Compound, Symmetry, Theory, Computed E_gap [eV]
cubic BaCl2, Fm-3m, HSE06 hybrid DFT, 6.75